{"formula": "ordered ZnZr0.875Ti0.125N2", "sg": "Pm, #6", "xc": "DFT (r2SCAN)", "εs": 14.1}
{"formula": "ordered Ga0.25Al0.75Sb", "sg": "I-42m, #121", "case": "temperature: 300", "xc": "Boltzmann equation in PET-MAD, on a structure that the potential relaxed and DFT didn't", "mean lattice thermal conductivity κL at 300 K (BTE, machine learning potential) [W/(m K)]": 33.19, "MLIP-BTE lattice thermal conductivity κL in the best-conducting direction at 300 K [W/(m K)]": 33.35, "MLIP-BTE phonon thermal conductivity at 300 K, minimised over all directions [W/(m K)]": 32.89, "lattice thermal conductivity anisotropy ratio κ_max/κ_min at 300 K (BTE, machine-learned potential)": 1.01, "κL,avg (300 K, isotopically pure, BTE, MLIP) [W/(m K)]": 33.75, "MLIP-BTE average phonon linewidth normalized by frequency at 300 K [%]": 0.47}
{"formula": "Hf2(BO4)(PO4)", "sg": "I-4m2", "xc": "DFT (r2SCAN)", "net spin moment [Bohr magnetons per atom]": 0.00}
{"formula": "ZnCo2O4", "sg": "P2/m", "case": "(110) surface, no spin", "xc": "DFT (r2SCAN)", "surface energy γ [J/m2]": 1.55}